cubic boron nitride, iron on the boron site (Fe<sub>B</sub>), charge -2, 3 unpaired electrons / PBEsol (partly with r2SCAN force constants) + T-matrix (remark: not checked against measurements; the defect's scattering is probably a little low; a charged defect's resonance can depend on the cell's size; leaves out scattering by the defect's spin or reorientation; from a small supercell, whose images affect the defect strongly) / lowest resonant phonon-scattering frequency (sharp or broad, from the scattering phase shifts) 6.4 THz
t-phase Hf<sub>0.5</sub>Zr<sub>0.5</sub>O<sub>2</sub> (space group P42/nmc) with 6.25 cation% Mg and 12.5 cation% Ta, stress-free, one quasi-random Hf13Zr13Ta4Mg2O64 cell / r2SCAN+rVV10 (remark: the tetragonal cell is distorted, and is tetragonal only on average) / effective coordination number of Mg 4.8 / mean bond length of Mg 2.059 Å / effective coordination number of O 3.2 / mean bond length of O 2.113 Å
reaction NiCp(NO)* → Ni(NO)* + (Cp)* on Al/Ni-terminated NiAl(110) precovered with 22.4 Ni per nm², 0.94 nm² cell / rev-vdW-DF2 (remark: this method missed its lab check on clean surfaces' barriers; the surface itself rearranges; the layer rearranges into a higher form than its reference, and a lower one may exist; the clean surface was searched harder than the layer; only an estimate, as no saddle converged; it binds differently on the clean surface) / energy of the transition state less that on the clean surface, both relative to the gas -2.63 eV
bare monoclinic ZrO2(-111), Al atom (bonded to 3 C, and to O of the surface) of intact adsorbed AlEt3, coverage 0.75 per nm² / PBEsol ΔSCF on r2SCAN+rVV10 geometries (remark: its lab check passed, but had no case like this; its calibration, in a metal, may not carry over) / core-level Al 2p3/2 binding energy (from the vacuum level of the adsorbate-free surface, calibrated to one measured line) 77.12 eV
α-aluminum oxide (R-3c), fluorine-vacancy pair (F<sub>O</sub>–V<sub>O</sub>), net spin 1 μB at charge +2 and 0 μB at charge +1 / DD-r2SCAN (remark: the pair isn't bound at some charges; such barriers missed their lab check, and real ones can be far lower) / Marcus capture barrier (electron capture at charge +2) 1.87 eV / classical capture barrier from the configuration-coordinate curves (hole capture at charge +1) 1.44 eV / Marcus capture barrier (hole capture at charge +1) 1.44 eV
amorphous indium gallium zinc oxide with an atomic ratio of In:Ga:Zn = 1:3:6, In atom (bonded to 5 O at 2.06 to 2.18 Å), defect-free, quenched sample 8 / LAK on r2SCAN geometries (remark: such values missed their lab check, which had only other elements; a learned potential made the glass) / quadrupole coupling C_Q of ¹¹⁵In 298 MHz
amorphous-phase Ga<sub>2</sub>O<sub>3</sub>, O atom (neighbours Ga at 1.84 Å (which has 4 O), Ga at 1.89 Å (5 O), Ga at 2.13 Å (5 O); 2.47 Å from the defect) at an O vacancy with one H 2.9 Å away (charge -1; as H on metal; the missing O was bonded to 3 Ga; the metals nearest to the vacant site are Ga at 1.3 Å, Ga at 1.6 Å, Ga at 2.6 Å, Ga at 3.5 Å and Ga at 3.5 Å) / HSE06 ΔSCF on r2SCAN geometries (remark: not checked against measurements; a learned potential made the glass; metals trap two of the electrons; without the cell's charged background, about 0.2 eV higher per unit of positive charge) / core-level O 1s binding-energy shift (relative to its element's mean in the defect-free film) -1.10 eV
O_i in the interfacial region of SiO<sub>2</sub> on Si(001), 7.0 Å into the Si from interface 1, bonded to 2 Si at charge 0 / r2SCAN (remark: one site in one model; shallow levels aren't counted) / stable charge across the gap of Si 0.00 e
4H-SiC (P63mc), Mo on Si's site, 4H polytype, quasi-cubic (k) Si site, charge +1, 1 unpaired electron, no free-carrier scattering, 1e20 defects/cm³, averaged over directions / r2SCAN + T-matrix and Boltzmann transport (remark: this method missed its lab check on dopants that give free carriers; the defect's scattering is probably a little low; leaves out scattering by the defect's spin or reorientation; rough, as its electronic state depends on the k-points) / lattice thermal conductivity at 200 K 253 W/(m K) / lattice thermal conductivity at 400 K 120 W/(m K) / lattice thermal conductivity at 600 K 83.8 W/(m K)
cubic gallium phosphide, magnesium-oxygen pair (Mg<sub>Ga</sub>–O<sub>P</sub>), charge -2, Cs symmetry, local vibrational mode: the highest of 4 / HSE06 at r2SCAN's lattice / harmonic wavenumber (64-site cell, one k-point) 561 cm-1
InN(0001) with adsorbed H, reaction CH3(g) + H* → CH4(g) (abstraction by a radical) at a surface In atom, H on three top atoms in four, 1.30 nm² cell / rev-vdW-DF2//r2SCAN+rVV10 (remark: r2SCAN+rVV10 missed its lab check on barriers; its electronic state is in doubt; no saddle was found) / overall barrier (largest rise from any state to a later one, desorption included) 0.22 eV
zirconium nitride (Fm-3m), under a constant hydrostatic tension of 2 GPa, in shear on (110) along [1-10], other stresses relaxed, stress and strain counted from the hydrostatic state / r2SCAN (remark: past the first instability in r2SCAN) / distance between the Zr-N neighbours that the load stretches most (at 14% shear strain) 2.503 Å / distance between the Zr-N neighbours that the load stretches most (at 17.5% shear strain) 2.568 Å / distance between the Zr-N neighbours that the load stretches most (at 21% shear strain) 2.636 Å / distance between the Zr-N neighbours that the load stretches most (at 24.5% shear strain) 2.705 Å
α-cristobalite SiO<sub>2</sub>(101) with 4.9 Q³ silanols/nm², C atom (in a molecule with no bond to the surface; bonded to 3 H and Si; one of 3 alike) of intact adsorbed SiMe3(OEt), coverage 0.61 per nm² / HSE06 ΔSCF on r2SCAN+rVV10 geometries (remark: not checked against measurements) / core-level C 1s binding-energy shift (relative to C bonded to 3 H and Si in gaseous SiMe3(OEt)) -0.09 eV
the reaction MoOI3* → MoOI2* + I* on Mo/Si-terminated tetragonal MoSi2(110) / rev-vdW-DF2 (remark: this method puts whole depositions too far uphill) / reaction energy (each species adsorbed separately) 0.13 eV
As-on-Ga substitution close to the HfO<sub>2</sub>/GaAs(110) heterointerface, 1.1 Å into the GaAs from interface 2, the lower (110) face of GaAs against HfO2, at a site bonded to 3 As + 1 O / HSE06 (remark: one site in one model; one charge is only metastable; includes a wider rearrangement of the stack; the defect moves or rebonds away from this site; not converged with the cell's size; this method missed its lab check; includes rebonding) / vertical level above valence band of GaAs (charge -3 to -4) 1.96 eV / relaxation energy after the vertical transition (charge -3 to -4) 0.51 eV / vertical level above valence band of GaAs (charge -4 to -3) 0.94 eV / relaxation energy after the vertical transition (charge -4 to -3) 0.51 eV / mass-weighted displacement ΔQ between the charge states (-3/-4) 5.7 amu^½ Å
F on O's site in amorphous In-Ga-Zn oxide (In:Ga:Zn = 1:3:2), mean over sites / r2SCAN + transition-state theory (remark: a learned potential made the glass; not checked against measurements; a lower hop is often missed; one hop doesn't show how mobile it is) / log10 of the lowest-barrier hop's rate per second (charge +1, F moves to another place, at 100 °C) -9.2 / log10 of the lowest-barrier hop's rate per second (charge +1, F moves to another place, at 250 °C) -2.9 / log10 of the lowest-barrier hop's rate per second (charge +1, F moves to another place, at 400 °C) 0.5
ditantalum nitride (P-31m), migration of the helium interstitial, at the highest saddle for diffusion within the (001) plane, He next to 3 Ta and 1 N / r2SCAN (remark: rough, from a coarse k-mesh) / relaxation volume 4.5 Å³
loss of one O atom from adsorbed O<sub>3</sub> to the Ir(111) surface, leaving O<sub>2</sub>* and O*, at an oxygen precoverage of 9.7 atoms per nm², 1.03 nm² cell / rev-vdW-DF2 (remark: this method missed its lab check on clean surfaces' barriers; the layer rearranges into a higher form than its reference, and a lower one may exist; the search may have missed a lower arrangement of the layer; the barrier may be too low, as DFT didn't follow the whole path; any barrier to entering the layer is left out) / energy of the transition state relative to the gas-phase reactant -1.57 eV
Cu2O (Pn-3m), N on O's site next to a vacancy of O, charge -1, Cs but nearly C3v symmetry / RPBE at r2SCAN's lattice (remark: the structure may be metastable in r2SCAN) / mean distance from N to 4 Cu neighbours (for the defect's N) 1.804 Å
Ta at the coincidence interface of Rh(111) with Ta-terminated WC-type TaN(0001), most stable site, one solute atom per 1.00 nm², matched at 16:13 surface cells, rotated by 13.9°, TaN strained by 1.5% and 1.5% / r2SCAN (remark: an idealized interface, with no sites tried inside the TaN) / shortest Ta-Rh distance from the solute 2.66 Å / Bader charge of the Ta solute 1.59 e / Hirshfeld magnetic moment of the Ta solute 0.00 μB / Voronoi volume of the Ta solute 13.9 Å³
the aqueous cleavage of the Si-O bond of Si(C(CH3)3)(CH3)2-OSiH3 (a cluster model of a silylated oxide or low-k film) by acid hydrolysis with H3O⁺, 3 further explicit waters, etchant at 1 mol/L, direct path with no adduct / LC-ωPBE-D3(BJ)/SMD//B3LYP-D4 (remark: this method missed its lab check; probably too high, as the hydronium must stay beside the bond) / Gibbs energy barrier at 25 °C (largest rise from the reactants or any minimum reached first) 114.7 kJ/mol / log10 of the Eyring rate per bond in s⁻¹ (25 °C, 1 mol/L of etchant) -7.3
monoclinic HfO2 (P21/c), Mg on Hf's site next to Sn on Hf's site, charge -1, spin 1/2, about C1 symmetry, nucleus: Sn with 7 O at 2.04 to 2.36 Å, part of the defect, 2.21 Å from the atom with the most spin / DD-PBE0 on HSE06 geometries (remark: this charge is never the stable one; the isotropic part lacks core polarization) / isotropic ¹¹⁹Sn hyperfine coupling a 118 MHz / axial ¹¹⁹Sn hyperfine coupling b (A∥ = a + 2b) 4.51 MHz
SrTiO<sub>3</sub>-based perovskite alloy with 6 Ba on the Sr sublattice and 6 Hf on the Ti sublattice per 8 formula units, one quasi-random cell, stress-free, space group Cm / r2SCAN+rVV10 (remark: not checked against measurements) / mean bond length of Sr 2.834 Å / shortest bond of Sr 2.677 Å / effective coordination number of Sr 11.2 / largest displacement of Sr from its ideal site 0.11 Å / mean bond length of Ba 2.896 Å / shortest bond of Ba 2.743 Å
entrance-channel complex of the gas-phase Ga(OH)F<sub>2</sub> + H<sub>2</sub>O → Ga(OH)<sub>2</sub>F + HF protolysis, singlet / ωB97M-V//ωB97X-D3(BJ) (remark: not checked against measurements) / enthalpy at 298 K relative to the separated reactants -91.1 kJ/mol
aqueous cleavage of the Si-O bond of Si((CH2)3NH2)(OH)2-OSiH3 (a cluster model of a low-k film or a silane's monolayer) by acid hydrolysis with H3O⁺, 3 further explicit waters, etchant at 1 mol/L, associative path / ωB97M-V/SMD//B3LYP-D4 (remark: this method missed its lab check) / Gibbs energy barrier at 25 °C (largest rise from the reactants or any minimum reached first) 89.1 kJ/mol / log10 of the Eyring rate per bond in s⁻¹ (25 °C, 1 mol/L of etchant) -2.8 / log10 of the second-order Eyring rate constant per bond in L mol⁻¹ s⁻¹ (25 °C, dilute limit) 2.7
cubic diamond (carbon), sulfur–vacancy pair (S<sub>C</sub>–V<sub>C</sub>), charge 0, atom: S with 6 C at 1.95 Å, part of the defect / PBEsol ΔSCF on r2SCAN geometries (remark: such values missed their lab check, which had only other elements; one k-point can split like atoms by about 0.3 eV) / core-level S 2p binding-energy shift (relative to S on C's site at charge +2) -3.58 eV
W/Ru(2 ML)/Rh(111) (single adatom, pseudomorphic film) / PBEsol (remark: not checked against measurements; the added element's arrangement is assumed) / hopping diffusion barrier in the easiest direction 0.645 eV
wurtzite AlN (P63mc), C on N's site next to a vacancy of Al, net spin 0 μB at charge -2 and 1 μB at charge -3, in a metastable form at charge -2 / DD-r2SCAN (remark: a lower electronic state was found; the pair isn't bound at some charges; such values missed their lab check) / vertical emission energy if radiative (electron capture at charge -2) 2.49 eV / vertical photoionization energy (electron release from charge -3) 3.85 eV / vertical emission energy if radiative (hole capture at charge -3) 2.80 eV / vertical photoionization energy (hole release from charge -2) 4.16 eV
bare Mo(110), band of the symmetric N-C stretch of CH3 bonded to N (one mode per cell) at the reacting site after the step SiMe3(NMe2) → SiMe3* + NMe2*, 1.1 nm² cell / rev-vdW-DF2 (remark: the product may have lower forms) / mean length of the stretching bonds 1.473 Å
elementary step SiI<sub>3</sub>OC(CH<sub>3</sub>)(CHC(CH<sub>3</sub>)(O))* → acac* + SiI<sub>3</sub>* over the Co/Si-terminated CoSi<sub>2</sub>(110) slab, acac: acetylacetonate / harmonic transition-state theory on rev-vdW-DF2 (remark: this method missed its lab check on barriers; a lower, chelated state may have been missed; a lower path, on which other bonds change too, may exist) / log10 of the forward rate constant in s⁻¹ (200 °C) 7.7 / log10 of the forward rate constant in s⁻¹ (300 °C) 8.7 / log10 of the forward rate constant in s⁻¹ (400 °C) 9.3
wurtzite GaN (P63mc), Mn on Ga's site next to interstitial Be, charge +1, spin 5/2, about Cs symmetry, nucleus: Mn with 4 N at 1.97 to 2.18 Å and 1 Be at 2.28 Å, part of the defect and with the most spin / HSE06 / net spin on the atom (in its Voronoi cell) 4.521 electrons / net s spin on the atom (in its PAW sphere) 0.041 electrons / net p spin on the atom (in its PAW sphere) 0.069 electrons / net d spin on the atom (in its PAW sphere) 4.252 electrons
loss of neutral Co(OAc)<sub>2</sub> on electron ionization of gaseous Co(OAc)<sub>3</sub> to leave a rearranged OAc⁺ cation and 2 free electrons / ωB97M-V//ωB97X-D3(BJ) (remark: not checked against measurements) / thermochemical threshold energy at 0 K 9.83 eV